First-principles data

We ran HISS on neutral H at an interstitial site (H_i) in In3AsS2 (space group #71) (30 atoms per supercell) and found that its electronic DOS in a window of about ±0.4 eV centered on the Fermi energy is 0.202 states/eV per atom.